| Formula | Space group | System | Method | Surface energy [J/m²] |
|---|---|---|---|---|
| (11-20)-oriented ScVO3 surface | R-3, No. 148 | 5.1 Å film | DFT (r2SCAN) | 1.5 |